Calculated properties

Formula  Case  Functional  Remark  Result
Sn-alloyed BaTiO3 perovskite with 3 Sn on the Ti sublattice per 8 formula units  SG Cm, 1 SQS, stress = 0, pseudocubic a ≤ b ≤ c  LDA  not checked against measurements; includes local shifts around the defects  mean polar displacement of Ti along a 0.040 Å; mean polar displacement of Ti along b 0.086 Å; mean polar displacement of Ti along c 0.086 Å
bare W(100)  one impact of a neutral 25 eV He atom, incident along the normal, on a line that passes 0.77 Å from W at the top and 1.23 Å from W 1.5 Å below the top, slab at 0 K, depths below the host's highest atom, negative above it  r2SCAN molecular dynamics  one trajectory, not a mean  distance from the projectile to its nearest atom (at 12.6 fs) 1.82 Å; distance from the projectile to its nearest atom (at 14.6 fs) 1.79 Å; distance from the projectile to its nearest atom (at 18.5 fs) 1.01 Å; distance from the projectile to its nearest atom (at 20.1 fs) 1.25 Å; distance from the projectile to its nearest atom (at 27.5 fs) 1.35 Å; distance from the projectile to its nearest atom (at 31.7 fs) 2.41 Å
protonolysis reaction Al(CH3)3 + (CH3)3CNH2 → Al((CH3)3CNH)(CH3)2 + CH4 in the gas phase  -  transition-state theory with Eckart tunneling on r2SCAN-D4//ωB97X-D3(BJ)  the same calculation in ωB97M-V missed its lab check on rates  log10 of the rate constant in cm³ molecule⁻¹ s⁻¹ (100 °C, high-pressure limit) -15.1; log10 of the rate constant in cm³ molecule⁻¹ s⁻¹ (200 °C, high-pressure limit) -15.0; log10 of the rate constant in cm³ molecule⁻¹ s⁻¹ (300 °C, high-pressure limit) -15.0; log10 of the rate constant in cm³ molecule⁻¹ s⁻¹ (400 °C, high-pressure limit) -14.9
amorphous InGaZnO_x (In/Ga/Zn molar ratio 1/2/1)  O atom (bonded to 2 Ga and 1 Zn; 2.77 Å from the defect) at an O vacancy (charge 0; the missing O was bonded to 1 In, 2 Ga and 1 Zn; nearest metals Ga at 1.6 Å, In at 1.6 Å, Zn at 1.9 Å, Ga at 3.2 Å and Ga at 3.2 Å)  r²SCAN  such values missed their lab check; a learned potential made the glass; includes a lasting rearrangement of the glass  quadrupole coupling C_Q of ¹⁷O 5.03 MHz; field-gradient asymmetry η 0.32
interstitial C at the coincidence interface of Al-terminated θ-CuAl2(001) with TiN(001)  one solute per 0.72 nm² of interface, lattice-matched at 1:4 surface cells with a 0° twist, mismatch strain of 0.3% and 0.3% taken up by TiN  RPBE  the same calculation in r2SCAN missed its lab check; an idealized interface, with no sites tried inside the TiN  Rice-Wang change in the work of separation per solute atom (negative if embrittling) (solute on the CuAl2 fracture surface) -0.14 eV
clean Rh(111)  Cl atom (in Cl4Nb; bonded to Nb, and to Rh of the surface; one of 3 alike) of reacted NbCl5 (split into Cl4Nb (on Rh) and Cl (on Rh)), adsorption density 1.01 nm⁻²  r2SCAN ΔSCF on r2SCAN+rVV10 geometries  not checked against measurements; other products may be lower  core-level Cl 2p3/2 binding-energy shift (relative to Cl bonded to Nb in gaseous NbCl5, the mean over its unlike such atoms, after adding the adsorbate-free surface's work function) -2.22 eV; initial-state part of the Cl 2p3/2 shift (relative to Cl bonded to Nb in gaseous NbCl5, the mean over its unlike such atoms, after adding the adsorbate-free surface's work function) 0.17 eV; final-state (screening) part of the Cl 2p3/2 shift (relative to Cl bonded to Nb in gaseous NbCl5, the mean over its unlike such atoms, after adding the adsorbate-free surface's work function) -2.39 eV
[TiOF3(OH)]²⁻ in aqueous solution  distorted SPY-5, singlet  B3LYP-D4/C-PCM with no outer waters  -  O-H bond length of the most positive H 0.968 Å; zero-point energy 54.3 kJ/mol; coordination number of Ti 5
fourth transition state in the aqueous cleavage of the Si-N bond of Si(OH)3-NH2 (a cluster model of silicon nitride) by OH⁻  1 further explicit water, etchant at 1 mol/L, associative path; at this point: Si-N breaks  ωB97M-V/SMD//B3LYP-D4  -  Si-N Wiberg bond order (bond to the leaving group) 0.19; intrinsic atomic orbital charge on the central Si 1.83 e; intrinsic atomic orbital charge on the leaving N -0.80 e
alpha-Al2O3  point defect C_i, net spin moment: 1 μB for charge +1, 0 μB for charge 0, metastable defect configuration for charge 0  r²SCAN  one charge is never the lowest (negative U); such energies were too low in their lab check  vertical emission energy if radiative (electron capture at charge +1) 0.62 eV; vertical photoionization energy (electron release from charge 0) 5.63 eV; vertical emission energy if radiative (hole capture at charge 0) 1.53 eV; vertical photoionization energy (hole release from charge +1) 6.53 eV
borophosphosilicate glass with a 3:2:14 molar ratio of boron to phosphorus to silicon (model composition Si28B6P4O75)  reaction B-O + HF → B-F + H-O of one molecule with one B-O bond, at one 1.35 Å bond picked for a low product, with the attacked B bonded to 3 O, and the leaving O to 1 B and 1 Si at an angle of 134° to the bond, before the molecule comes  r2SCAN+rVV10  the glass is a bond-switching model  Bader charge of the attacked B 2.44 e; Bader charge of the leaving O -1.61 e
methylated a-SiO2 representing SiOCH, with surface densities of 2.8 nm⁻² for Si-CH3 and 1.4 nm⁻² for OH  reaction O-H* + Ru(chd)(CO)3 → O-Ru(CO)3(chd·H)* (Ru(chd)(CO)3 = tricarbonyl(1,3-cyclohexadiene)ruthenium) at a full inhibitor layer of bis(dimethylamino)dimethylsilane (bound by SiMe2(NMe2)2 + H* → SiC4H12N* + C2H7N; 0.7 per nm²), 10 Pa gas pressure, 1.45 nm² cell  transition-state theory on HSE06-D3(BJ)//r2SCAN+rVV10  not checked against measurements; from a constrained structure, not a true saddle; one patch of a glass that a learned potential made; the final products' energy is unknown; the slab may have a lower form; with estimated vibrations  log10 of the net rate per site in s⁻¹, ignoring competing reactions (150 °C) -37.2; log10 of the net rate per site in s⁻¹, ignoring competing reactions (250 °C) -30.6; log10 of the net rate per site in s⁻¹, ignoring competing reactions (350 °C) -26.1
gaseous 2,3-dimethyl-1,3-butadiene (dmbd)  C atom (bonded to 3 C; one of 2 alike), in the isolated-molecule limit  r2SCAN+rVV10  -  shortest bond length C-C 1.34 Å; longest bond length C-C 1.50 Å